* Cd3PtGa3Ge2 [P-62m], at 3 GPa: CHGNet 0.3.0 (machine-learned potential) V/N 19.1 Å³/atom